Formula & Case & Functional & Remark & Result \\
\hline
otherwise adsorbate-free Ge(001)-(2×1) & reaction F* + H* → HF(g) (recombinative desorption) at the two atoms of one dimer (Ge-F and Ge-H), 2.56 nm² cell & RPBE//r2SCAN+rVV10 & not checked against measurements & reaction energy (to the separated products) 1.02 eV; reaction energy (to the adsorbed products, before desorption) 1.01 eV; desorption energy of the gaseous product 0.01 eV \\
H-transfer step from adsorbed NH$_{2}$N to the Rh(100) surface, NH$_{2}$N* → NHN* + H* & - & r2SCAN+rVV10//rev-vdW-DF2 & not checked against measurements & reaction energy (each species adsorbed separately) -0.75 eV \\
reaction Al(CH3CH(CH2)CH3)3I* + Cu* → Al(CH3CH(CH2)CH3)2I* + Cu(CH3CH(CH2)CH3)* on Al/Cu-terminated η2-CuAl(001) (axes b < c < a) & - & RPBE//rev-vdW-DF2 & this method puts whole depositions too far uphill & reaction energy (each species adsorbed separately) -0.63 eV \\
H-transfer step from adsorbed Pt(CH$_{3}$) to the Pt(111) surface, Pt(CH$_{3}$)* → Pt(CH$_{2}$)* + H* & - & r2SCAN+rVV10//rev-vdW-DF2 & this method puts whole depositions too far uphill & reaction energy (each species adsorbed separately) -0.08 eV \\
elementary step *Hf(NH)Cl$_{4}$ → *Hf(HCl)NCl$_{3}$ on the Hf/N-terminated (100) surface of HfN & - & r2SCAN+rVV10//rev-vdW-DF2 & this method puts whole depositions too far uphill & reaction energy (each species adsorbed separately) 2.44 eV \\
Zr(CH$_{3}$)Cl$_{3}$* + H* ⟶ ZrCl$_{3}$* + CH$_{4}$* on the Al-terminated (110) slab of ZrAl$_{3}$ in the D0₂₃ structure & - & optB88-vdW//rev-vdW-DF2 & this method puts whole depositions too far uphill & reaction energy (each species adsorbed separately) 0.35 eV \\
elementary step BH$_{3}$* + Cl* ⟶ BH$_{2}$* + HCl* on Cl-precovered Ir(111) at 7.8 Cl per nm² & 1.03 nm² cell & optB88-vdW//rev-vdW-DF2 & not checked against measurements; the layer rearranges into a higher form than its reference, and a lower one may exist; an adsorbed state may be short-lived; the search may have missed a lower arrangement of the layer & reaction energy (each species adsorbed separately) 0.14 eV \\
α-cristobalite SiO$_{2}$(101) with a single-silanol density of 4.9 nm⁻² & reaction O-AlMeCl* + NH2 → O-AlCl(CH2)* + NH3 (hydrogen abstraction by a radical; following O-H* + AlMe2Cl → O-AlMeCl* + CH4; the grafted Al is bonded to one O and one OH of the surface), 1.63 nm² cell & rev-vdW-DF2//r2SCAN+rVV10 & not checked against measurements & reaction energy (from the separated reactants to the separated products) -0.36 eV; reaction energy (from the separated reactants to the adsorbed products, before desorption) -0.47 eV; desorption energy of the gaseous product 0.10 eV \\
reaction Al(CH3)3* → Al(CH3)2* + CH3* on Al-terminated RuAl(100) precovered with 1.9 tmm per nm² & 1.07 nm² cell, tmm: trimethylenemethane & r2SCAN+rVV10//rev-vdW-DF2 & this method puts whole depositions too far uphill & reaction energy (each species adsorbed separately) 0.47 eV \\
reaction Ru(C6H6)(chd)* + O* → Ru(cyclo[CH2CHCHCHCHCH])(C6H6)* + OH* on Ru(10-11) & chd: 1,3-cyclohexadiene & optB88-vdW//rev-vdW-DF2 & this method puts whole depositions too far uphill; an adsorbate's ring lies on the surface, and has nearly left its metal & reaction energy (each species adsorbed separately) -2.83 eV \\
ligand dissociation Al(acac)(CH$_{3}$)$_{2}$* → Al(acac)(CH$_{3}$)* + CH$_{3}$* on the Mo(111) surface & acac: acetylacetonate & r2SCAN+rVV10//rev-vdW-DF2 & this method puts whole depositions too far uphill & reaction energy (each species adsorbed separately) -0.38 eV \\